Q: What does harmonic transition-state theory on optB88-vdW//rev-vdW-DF2 give for HCO(a) → CH(a) + O(a) on the Al-terminated (10-11) face of Ni2Al3 (remark: the same calculation in rev-vdW-DF2 missed its lab check on barriers)?
A: The log₁₀ of the forward rate constant kf (s⁻¹) at 200 °C is 7.0, the log₁₀ of the forward rate constant kf (s⁻¹) at 300 °C is 8.1, the log₁₀ of the forward rate constant kf (s⁻¹) at 400 °C is 8.9 and the log₁₀(k_−1/s⁻¹), reverse step, per site with θ = 1 for each reacting adsorbate, T = 300 °C is -10.3.

Task: estimate the harmonic transition-state theory on optB88-vdW//rev-vdW-DF2 result for the reaction (Cp)* → cyclo[CCHCHCHCH]* + H* on Si/Ti-terminated C54-TiSi2(131) (axes a < b < c) (remark: the same calculation in rev-vdW-DF2 missed its lab check on barriers).
Answer: log₁₀ of the forward rate constant kf (s⁻¹) at 200 °C -2.1, log₁₀ of the forward rate constant kf (s⁻¹) at 300 °C 0.4, log₁₀ of the forward rate constant kf (s⁻¹) at 400 °C 2.3 and log₁₀(k_−1/s⁻¹), reverse step, per site with θ = 1 for each reacting adsorbate, T = 300 °C 1.4

Task: estimate the harmonic transition-state theory on r2SCAN+rVV10//rev-vdW-DF2 result for the reaction H2O2* → 2 OH* on Rh(111) precovered with 3.0 CH2CHCH2 per nm² (1.01 nm² cell) (remark: the same calculation in rev-vdW-DF2 missed its lab check on clean surfaces' barriers; the slab's lower magnetic state isn't used).
Answer: log₁₀ of the forward rate constant kf (s⁻¹) at 200 °C 12.5, log₁₀ of the forward rate constant kf (s⁻¹) at 300 °C 12.7, log₁₀ of the forward rate constant kf (s⁻¹) at 400 °C 12.8 and log₁₀(k_−1/s⁻¹), reverse step, per site with θ = 1 for each reacting adsorbate, T = 300 °C -13.6

Task: estimate the harmonic transition-state theory on RPBE//rev-vdW-DF2 result for the reaction cyclo[CCHCHCHCH]* → cyclo[CCCHCHCH]* + H* on Si-terminated PtSi(011) (axes b < a < c) precovered with 12.7 Pt per nm² (1.58 nm² cell) (remark: the surface itself rearranges; the layer rearranges into a lower form than its reference; an adsorbed state may be short-lived; the layer has a lower arrangement that the search missed; counts from the reactant's rearranged layer; the top may be too high, as its layer is in a higher form than the reactant's; the layer is metastable).
Answer: log₁₀ of the forward rate constant kf (s⁻¹) at 200 °C 3.6, log₁₀ of the forward rate constant kf (s⁻¹) at 300 °C 5.3 and log₁₀ of the forward rate constant kf (s⁻¹) at 400 °C 6.5

Q: What does harmonic transition-state theory on rev-vdW-DF2 give for the reaction Si2H6* + Cl* → SiH3SiH2* + HCl* on Si-terminated tetragonal WSi2(112) precovered with 8.0 Cl per nm² (1.24 nm² cell) (remark: this method missed its lab check on clean surfaces' barriers; the surface itself rearranges; the layer rearranges into a lower form than its reference; the layer has a lower arrangement that the search missed; the barrier may be too high, as the path starts above the reactants' lowest state; the layer rearranges into a higher form than its reference, and a lower one may exist; may include a further rebuilding of the surface)?
A: The log10(kf/s⁻¹) at 200 °C, per site at unit coverages is -9.9, the log10(kf/s⁻¹) at 300 °C, per site at unit coverages is -6.2 and the log10(kf/s⁻¹) at 400 °C, per site at unit coverages is -3.5.

Task: estimate the harmonic transition-state theory on optB88-vdW//rev-vdW-DF2 result for the reaction Al(N(CH3)2)3* + ZrCpCl3* → Al(N(CH3)2)3Cl* + ZrCpCl2* on Al-terminated D023-ZrAl3(110) (remark: the same calculation in rev-vdW-DF2 missed its lab check on barriers).
Answer: log10(kf/s⁻¹) at 200 °C, per site at unit coverages 0.5, log10(kf/s⁻¹) at 300 °C, per site at unit coverages 2.6, log10(kf/s⁻¹) at 400 °C, per site at unit coverages 4.1 and log₁₀(k_−1/s⁻¹), reverse step, per site with θ = 1 for each reacting adsorbate, T = 300 °C 2.7

Q: What does harmonic transition-state theory on RPBE//rev-vdW-DF2 give for the reaction HfH(cyclo[CCHCHCHCH])* → Hf(cyclo[CCHCHCHCH])* + H* on Hf/N-terminated HfN(100)?
A: The log₁₀ of the forward rate constant kf (s⁻¹) at 200 °C is -0.5, the log₁₀ of the forward rate constant kf (s⁻¹) at 300 °C is 1.9, the log₁₀ of the forward rate constant kf (s⁻¹) at 400 °C is 3.6 and the log₁₀(k_−1/s⁻¹), reverse step, per site with θ = 1 for each reacting adsorbate, T = 300 °C is 8.8.

Task: estimate the harmonic transition-state theory on RPBE//rev-vdW-DF2 result for the reaction Cu(hfac)(cod)* → Cu(cyclo[CH2CH2CHCHCH2CHCHCH])(hfac)* + H* on Al-terminated θ-CuAl2(001) precovered with 15.9 Al per nm² (1.83 nm² cell, cod: 1,5-cyclooctadiene, hfac: hexafluoroacetylacetonate) (remark: the surface itself rearranges; may be too fast, as any rise to the separated fragments isn't counted).
Answer: log₁₀ of the forward rate constant kf (s⁻¹) at 200 °C -4.3, log₁₀ of the forward rate constant kf (s⁻¹) at 300 °C -1.3 and log₁₀ of the forward rate constant kf (s⁻¹) at 400 °C 0.9

Task: estimate the harmonic transition-state theory on optB88-vdW//rev-vdW-DF2 result for the reaction MoH2(EtCp)2* → MoH2(cyclo[C(CHCH3)CHCHCHCH])(EtCp)* + H* on Mo(110) precovered with 9.1 O per nm² (1.75 nm² cell) (remark: the same calculation in rev-vdW-DF2 missed its lab check on clean surfaces' barriers; an adsorbate's ring lies on the surface, and has nearly left its metal; may be too fast, as any rise to the separated fragments isn't counted).
Answer: log₁₀ of the forward rate constant kf (s⁻¹) at 200 °C 8.4, log₁₀ of the forward rate constant kf (s⁻¹) at 300 °C 9.0 and log₁₀ of the forward rate constant kf (s⁻¹) at 400 °C 9.4

Q: What does harmonic transition-state theory on rev-vdW-DF2 give for the dissociation of adsorbed CHCCHCC into adsorbed CCCHCC and H on the Al/Ru-terminated RuAl(110) surface (remark: this method missed its lab check on barriers)?
A: The log₁₀ of the forward rate constant kf (s⁻¹) at 200 °C is 4.7, the log₁₀ of the forward rate constant kf (s⁻¹) at 300 °C is 6.2, the log₁₀ of the forward rate constant kf (s⁻¹) at 400 °C is 7.3 and the log₁₀(k_−1/s⁻¹), reverse step, per site with θ = 1 for each reacting adsorbate, T = 300 °C is 7.7.

Q: What does harmonic transition-state theory on optB88-vdW//rev-vdW-DF2 give for the reaction cyclo[CCHCHCHCHCH]* → cyclo[CCCHCHCHCH]* + H* on Ir(100) (remark: the same calculation in rev-vdW-DF2 missed its lab check on barriers)?
A: The log₁₀ of the forward rate constant kf (s⁻¹) at 200 °C is 10.4, the log₁₀ of the forward rate constant kf (s⁻¹) at 300 °C is 10.9, the log₁₀ of the forward rate constant kf (s⁻¹) at 400 °C is 11.3 and the log₁₀(k_−1/s⁻¹), reverse step, per site with θ = 1 for each reacting adsorbate, T = 300 °C is 6.9.

Task: estimate the harmonic transition-state theory on RPBE//rev-vdW-DF2 result for the reaction HCHO* → CH2* + O* on Ru(0001) precovered with 5.9 C2H5 per nm² (1.02 nm² cell) (remark: the reactant is unbound in this method, so this means little).
Answer: log₁₀ of the forward rate constant kf (s⁻¹) at 200 °C 3.6, log₁₀ of the forward rate constant kf (s⁻¹) at 300 °C 5.3 and log₁₀ of the forward rate constant kf (s⁻¹) at 400 °C 6.5

Q: What does harmonic transition-state theory on optB88-vdW//rev-vdW-DF2 give for the dissociation of adsorbed SiH3SiH2 to adsorbed SiH3 and SiH2 on Si-terminated HfSi(210) (lattice constants b < c < a) (remark: the same calculation in rev-vdW-DF2 missed its lab check on barriers; an adsorbate has partly split)?
A: The log₁₀ of the forward rate constant kf (s⁻¹) at 200 °C is 5.2, the log₁₀ of the forward rate constant kf (s⁻¹) at 300 °C is 6.6 and the log₁₀ of the forward rate constant kf (s⁻¹) at 400 °C is 7.5.

Task: estimate the harmonic transition-state theory on r2SCAN+rVV10//rev-vdW-DF2 result for the dissociation of adsorbed SiH2F2 into adsorbed SiHF2 and H on the Si/Ti-terminated Ti5Si3(0001) surface (remark: the same calculation in rev-vdW-DF2 missed its lab check on barriers; run without spin, with rev-vdW-DF2's change with spin added; the program warned about an electronic state).
Answer: log₁₀ of the forward rate constant kf (s⁻¹) at 200 °C 4.8, log₁₀ of the forward rate constant kf (s⁻¹) at 300 °C 6.3, log₁₀ of the forward rate constant kf (s⁻¹) at 400 °C 7.4, log₁₀(k_−1/s⁻¹), reverse step, per site with θ = 1 for each reacting adsorbate, T = 300 °C -1.9 and base-10 logarithm of the reactive sticking coefficient at 300 °C 0.0

Task: estimate the harmonic transition-state theory on optB88-vdW//rev-vdW-DF2 result for AlH(CH3)2* → Al(CH3)2* + H* on Al/Ni-terminated NiAl(110) with 3.0 Me-amd per nm² (1.64 nm² cell, Me-amd: N,N'-dimethylacetamidinate) (remark: the same calculation in rev-vdW-DF2 missed its lab check on clean surfaces' barriers).
Answer: log₁₀ of the forward rate constant kf (s⁻¹) at 200 °C 12.8, log₁₀ of the forward rate constant kf (s⁻¹) at 300 °C 12.8, log₁₀ of the forward rate constant kf (s⁻¹) at 400 °C 12.8, log₁₀(k_−1/s⁻¹), reverse step, per site with θ = 1 for each reacting adsorbate, T = 300 °C 7.9 and log10 of the reactive sticking probability at 300 °C, assuming no blocking by the layer 0.0

Q: What does harmonic transition-state theory on rev-vdW-DF2 give for the reaction Ni(iPr-amd)2* + H* → Ni(iPr-amd)* + HiPr-amd* on Si-terminated NiSi2(111) (HiPr-amd: N,N'-diisopropylacetamidine, iPr-amd: N,N'-diisopropylacetamidinate) (remark: this method missed its lab check on barriers; the path may rise further; only an estimate, as no saddle converged)?
A: The log10(kf/s⁻¹) at 200 °C, per site at unit coverages is -5.8, the log10(kf/s⁻¹) at 300 °C, per site at unit coverages is -2.6, the log10(kf/s⁻¹) at 400 °C, per site at unit coverages is -0.3 and the log₁₀(k_−1/s⁻¹), reverse step, per site with θ = 1 for each reacting adsorbate, T = 300 °C is -17.2.

Task: estimate the harmonic transition-state theory on optB88-vdW//rev-vdW-DF2 result for Ta(CH3O)(NH2)* + H* → Ta(NH2)* + CH3OH* on the N-terminated ε-TaN(10-11) surface (remark: the same calculation in rev-vdW-DF2 missed its lab check on barriers; the saddle is only one stage's, and another may be higher; DFT didn't follow the whole path).
Answer: log10(kf/s⁻¹) at 200 °C, per site at unit coverages -19.9, log10(kf/s⁻¹) at 300 °C, per site at unit coverages -14.1, log10(kf/s⁻¹) at 400 °C, per site at unit coverages -10.1 and log₁₀(k_−1/s⁻¹), reverse step, per site with θ = 1 for each reacting adsorbate, T = 300 °C 4.7

Q: What does harmonic transition-state theory on r2SCAN+rVV10//rev-vdW-DF2 give for the Mo(CO)6* → Mo(CO)5* + CO* step on Si-terminated tetragonal-phase MoSi2(112) at an Cl pre-coverage of 6.1 nm⁻² (1.65 nm² cell) (remark: the same calculation in rev-vdW-DF2 missed its lab check on clean surfaces' barriers; the surface itself rearranges; the search may have missed a lower arrangement of the layer; may include a further rebuilding of the surface; may be too fast, as any rise to the separated fragments isn't counted)?
A: The log₁₀ of the forward rate constant kf (s⁻¹) at 200 °C is -3.3, the log₁₀ of the forward rate constant kf (s⁻¹) at 300 °C is -0.4, the log₁₀ of the forward rate constant kf (s⁻¹) at 400 °C is 1.7 and the log10 of the reactive sticking probability at 300 °C, assuming no blocking by the layer is -12.3.

Q: What does harmonic transition-state theory on r2SCAN+rVV10//rev-vdW-DF2 give for the reaction SiH3CH3* → CH3* + SiH3* on Ni/Si-terminated NiSi(111) precovered with 1.9 dmap per nm² (1.54 nm² cell, dmap: 1-dimethylamino-2-propoxide) (remark: the same calculation in rev-vdW-DF2 missed its lab check on clean surfaces' barriers; an adsorbed state may be short-lived; the layer has a lower arrangement that the search missed; a lower path, on which other bonds change too, may exist)?
A: The log₁₀ of the forward rate constant kf (s⁻¹) at 200 °C is -5.1, the log₁₀ of the forward rate constant kf (s⁻¹) at 300 °C is -2.2 and the log₁₀ of the forward rate constant kf (s⁻¹) at 400 °C is -0.2.

Task: estimate the harmonic transition-state theory on r2SCAN+rVV10//rev-vdW-DF2 result for the reaction ZrBr* + H* → Zr* + HBr* on Si-terminated ZrSi2(021) (axes c < a < b) (remark: the same calculation in rev-vdW-DF2 missed its lab check on barriers; the path's real top is probably higher; probably too high; only an estimate, as no saddle converged).
Answer: log10(kf/s⁻¹) at 200 °C, per site at unit coverages -16.8, log10(kf/s⁻¹) at 300 °C, per site at unit coverages -11.4 and log10(kf/s⁻¹) at 400 °C, per site at unit coverages -7.6

Q: What does harmonic transition-state theory on rev-vdW-DF2 give for the reaction RuCl2(CO)3* → RuCl2(CO)2* + CO* on Ru/Si-terminated CsCl-type RuSi(110) precovered with 6.2 CH3 per nm² (0.97 nm² cell) (remark: this method missed its lab check on clean surfaces' barriers; the surface itself rearranges; the layer rearranges into a higher form than its reference, and a lower one may exist; an adsorbed state may be short-lived; may be too fast, as any rise to the separated fragments isn't counted)?
A: The log₁₀ of the forward rate constant kf (s⁻¹) at 200 °C is 6.1, the log₁₀ of the forward rate constant kf (s⁻¹) at 300 °C is 7.2 and the log₁₀ of the forward rate constant kf (s⁻¹) at 400 °C is 8.1.

Q: What does harmonic transition-state theory on rev-vdW-DF2 give for Al(CH3)3(ads) → Al(CH3)2(ads) + CH3(ads) on Al3Ta(110) (Al termination, Ta precoverage 17.9 nm⁻²) (1.4 nm² cell) (remark: this method missed its lab check on clean surfaces' barriers; an adsorbed state may be short-lived; it may split as it lands; no saddle, as the path falls straight to the products)?
A: The log₁₀ of the forward rate constant kf (s⁻¹) at 200 °C is 10.7, the log₁₀ of the forward rate constant kf (s⁻¹) at 300 °C is 11.1 and the log₁₀ of the forward rate constant kf (s⁻¹) at 400 °C is 11.4.

Task: estimate the harmonic transition-state theory on RPBE//rev-vdW-DF2 result for CO2* → CO* + O* on Al/Co-terminated CoAl(110) with 6.6 CO/nm² preadsorbed (0.91 nm² cell) (remark: the layer rearranges into a higher form than its reference, and a lower one may exist; the reactant is unbound in this method, so this means little).
Answer: log₁₀ of the forward rate constant kf (s⁻¹) at 200 °C 10.5, log₁₀ of the forward rate constant kf (s⁻¹) at 300 °C 11.0 and log₁₀ of the forward rate constant kf (s⁻¹) at 400 °C 11.3

Task: estimate the harmonic transition-state theory on optB88-vdW//rev-vdW-DF2 result for Br transfer to the surface (MoBr4* → MoBr3* + Br*) on the Si-terminated Mo3Si(110) slab with a preadsorbed H layer of 14.8 atoms nm⁻² (1.35 nm² cell) (remark: the same calculation in rev-vdW-DF2 missed its lab check on clean surfaces' barriers; the layer rearranges into a higher form than its reference, and a lower one may exist; an adsorbed state may be short-lived; may be too fast, as any rise to the separated fragments isn't counted).
Answer: log₁₀ of the forward rate constant kf (s⁻¹) at 200 °C 9.0, log₁₀ of the forward rate constant kf (s⁻¹) at 300 °C 9.7 and log₁₀ of the forward rate constant kf (s⁻¹) at 400 °C 10.1

Task: estimate the harmonic transition-state theory on r2SCAN+rVV10//rev-vdW-DF2 result for H transfer to the surface (Si2H6* → SiH3SiH2* + H*) on the Si-terminated NbSi2(10-12) slab with a preadsorbed Br layer of 6.5 atoms nm⁻² (1.53 nm² cell) (remark: the same calculation in rev-vdW-DF2 missed its lab check on clean surfaces' barriers; the surface itself rearranges; an adsorbed state may be short-lived; the saddle has no imaginary mode on a rigid slab; DFT didn't follow the whole path).
Answer: log₁₀ of the forward rate constant kf (s⁻¹) at 200 °C 3.6, log₁₀ of the forward rate constant kf (s⁻¹) at 300 °C 4.8 and log₁₀ of the forward rate constant kf (s⁻¹) at 400 °C 5.6

Q: What does harmonic transition-state theory on optB88-vdW//rev-vdW-DF2 give for the reaction Co(iPr-dad)2* → Co(CH3CH(CH3)NCHCNCH(CH3)CH3)(iPr-dad)* + H* on Co/Si-terminated CoSi(100) precovered with 20.5 Co per nm² (1.56 nm² cell, iPr-dad: 1,4-diisopropyl-1,4-diazabutadiene) (remark: the same calculation in rev-vdW-DF2 missed its lab check on clean surfaces' barriers; the surface itself rearranges; DFT didn't follow the whole path; may be too fast, as any rise to the separated fragments isn't counted)?
A: The log₁₀ of the forward rate constant kf (s⁻¹) at 200 °C is 6.9, the log₁₀ of the forward rate constant kf (s⁻¹) at 300 °C is 8.0 and the log₁₀ of the forward rate constant kf (s⁻¹) at 400 °C is 8.7.

Task: estimate the harmonic transition-state theory on rev-vdW-DF2 result for the surface step CHCHCHCHCHCCHCH* → CHCHCHCHCCHCH* + CH* on aluminum/copper-terminated η2-CuAl(001), cell axes b < c < a (remark: this method missed its lab check on barriers).
Answer: log₁₀ of the forward rate constant kf (s⁻¹) at 200 °C -3.5, log₁₀ of the forward rate constant kf (s⁻¹) at 300 °C -0.7, log₁₀ of the forward rate constant kf (s⁻¹) at 400 °C 1.3 and log₁₀(k_−1/s⁻¹), reverse step, per site with θ = 1 for each reacting adsorbate, T = 300 °C 2.4

Task: estimate the harmonic transition-state theory on r2SCAN+rVV10//rev-vdW-DF2 result for the reaction Si3H8* → SiH3SiH2SiH2* + H* on Si-terminated MnP-type RhSi(011) (axes b < a < c) precovered with 4.4 PF3 per nm² (1.58 nm² cell) (remark: the same calculation in rev-vdW-DF2 missed its lab check on clean surfaces' barriers; it may split as it lands; the saddle has no imaginary mode on a rigid slab).
Answer: log₁₀ of the forward rate constant kf (s⁻¹) at 200 °C 11.9, log₁₀ of the forward rate constant kf (s⁻¹) at 300 °C 11.7 and log₁₀ of the forward rate constant kf (s⁻¹) at 400 °C 11.6

Task: estimate the harmonic transition-state theory on optB88-vdW//rev-vdW-DF2 result for the reaction Co(acac)2* → Co(CH3C(O)CHC(CH2)O)(acac)* + H* on Si-terminated CoSi2(111) precovered with 2.7 N(CH3)2 per nm² (1.49 nm² cell, acac: acetylacetonate) (remark: the same calculation in rev-vdW-DF2 missed its lab check on clean surfaces' barriers; may be too fast, as any rise to the separated fragments isn't counted).
Answer: log₁₀ of the forward rate constant kf (s⁻¹) at 200 °C 3.8, log₁₀ of the forward rate constant kf (s⁻¹) at 300 °C 5.2, log₁₀ of the forward rate constant kf (s⁻¹) at 400 °C 6.2 and log10 of the reactive sticking probability at 300 °C, assuming no blocking by the layer 0.0